MACE-MPA-0 (machine-learned potential) run on 3C-germanium carbide finished: relative energy E_rel (reference: Cm structure) = -308.9 meV per atom
PBEsol run on ordered In0.2Ga0.8As (I-4m2, No. 119), -3% equibiaxial strain in (110) finished: volume = 23.0 A^3/atom